First-principles data

formula	system	method	remark	result
adlayer of atomic Si on Si-terminated IrSi(011) (axes b < a < c)	periodic surface cell of 1.57 square nanometres	rev-vdW-DF2	not checked against measurements	adsorbate formation energy averaged over the layer, 0.6 nm⁻², with chemical potentials set by SiH4(g) and H2(g) -0.73 eV; adsorbate formation energy averaged over the layer, 2.5 nm⁻², with chemical potentials set by SiH4(g) and H2(g) -0.68 eV; adsorbate formation energy averaged over the layer, 7.6 nm⁻², with chemical potentials set by SiH4(g) and H2(g) -0.56 eV; adsorbate formation energy averaged over the layer, 10.2 nm⁻², with chemical potentials set by SiH4(g) and H2(g) -0.47 eV; adsorbate formation energy averaged over the layer, 12.7 nm⁻², with chemical potentials set by SiH4(g) and H2(g) -0.40 eV; adsorbate formation energy averaged over the layer, 16.5 nm⁻², with chemical potentials set by SiH4(g) and H2(g) -0.31 eV
SiO* on W(110)	-	rev-vdW-DF2	-	ΔZPE_ads 0.04 eV; net atoms-in-molecules (AIM) charge of the adsorbate -0.81 e; change in work function due to adsorption of one adsorbate per 1.14 nm² 0.00 eV; highest harmonic vibrational frequency of the adsorbate 566 cm^-1
complex of added H and an N dangling bond (two Si nearest neighbors) in the vicinity of the Si2N2O/Si(001) interface	distance from interface 1 into the amorphous Si2N2O: 4.6 Å	HISS	one site in one model; a lower structure may be missing; not checked against measurements	hydrogen binding energy (positive when bound, relative to the free atom) for a charge-conserving reaction at q = 0 4.70 eV; binding energy E_b with respect to a free H atom (E_F at the Si VBM, E_b > 0 if bound) 4.64 eV; H detachment energy to a free atom (electron chemical potential at Si midgap, positive if bound) 3.94 eV; binding energy E_b with respect to a free H atom (E_F at the Si CBM, E_b > 0 if bound) 3.23 eV
(0001) surface of β-Si3N4 with 6.0 OH and 6.0 NH groups per square nanometre	reaction N-H* + Ru(dmpd)2 → N-Ru(dmpd)* + Hdmpd (Ru(dmpd)2 = bis(2,4-dimethylpentadienyl)ruthenium), at a gas pressure of 10 Pa, in a 1.50 nm² simulation cell	transition-state theory on rev-vdW-DF2//r2SCAN+rVV10	this method missed its lab check on sticking probabilities; a higher saddle may lie on the way; the slab has a lower form; with estimated vibrations	log10(r_net / s⁻¹) per site at 150 °C, competing reactions neglected -20.2; log10(r_net / s⁻¹) per site at 250 °C, competing reactions neglected -16.5; log10(r_net / s⁻¹) per site at 350 °C, competing reactions neglected -14.0; log10(r_net / s⁻¹) per site at 450 °C, competing reactions neglected -12.2
aqueous oxidation of the Si-Ge bond of SiH2(GeH3)-GeH3 (a cluster model of SiGe) by peracetic acid with HF	3 extra waters included explicitly, relative to the preassociated etchant at 1 M, single-step oxidation path	ωB97M-V/SMD//B3LYP-D4	this method missed its lab check; ωB97M-V's barriers for Ge and SiGe are far above those from measured etch rates	gas-phase ΔE_el part of the activation Gibbs energy at 25 °C 82.3 kJ/mol; continuum solvation correction ΔΔG_solv to the free-energy barrier at 25 °C -15.7 kJ/mol; ZPE correction to the activation free energy at 25 °C -0.8 kJ/mol; ΔH_therm contribution to ΔG‡(25 °C) 1.6 kJ/mol; −TΔS contribution to ΔG‡ at 25 °C 51.4 kJ/mol
amorphous In-Ga-Zn-O (In:Ga:Zn = 1:2:1)	In atom (bonded to 5 O; 3.48 Å from the defect) at an O vacancy (charge 0; the missing O was bonded to 1 In, 2 Ga and 1 Zn; nearest metals Ga at 1.6 Å, In at 1.6 Å, Zn at 1.9 Å, Ga at 3.2 Å and Ga at 3.2 Å)	HSE06 on r2SCAN geometries	such values missed their lab check, which had only other elements; a learned potential made the glass; includes a lasting rearrangement of the glass; the sign means little, as η is near 1	¹¹⁵In quadrupolar coupling constant C_Q 259 MHz
gas-phase reaction Hf(NHiPr)(NMe2)3 → Hf(NH2)(NMe2)3 + propene	-	transition-state theory on ωB97M(2)//PBE0-D3(BJ)	not checked against measurements	log10 of the HPL rate constant k∞ in s⁻¹ at 200 °C -19.1; log10 of the HPL rate constant k∞ in s⁻¹ at 300 °C -13.5; log10 of the HPL rate constant k∞ in s⁻¹ at 400 °C -9.5
amorphous In-Ga-Zn-O (In:Ga:Zn = 4:1:1)	O atom (bonded to 2 In and 1 Zn; 3.87 Å from the defect) at an O vacancy (charge 0; the missing O was bonded to 2 In, 1 Ga and 1 Zn; nearest metals Ga at 1.3 Å, In at 2.0 Å, In at 2.4 Å, Zn at 2.5 Å and In at 3.5 Å)	r2SCAN	such values missed their lab check; a learned potential made the glass; the sign means little, as η is near 1	¹⁷O C_Q 4.60 MHz; quadrupolar asymmetry 0.97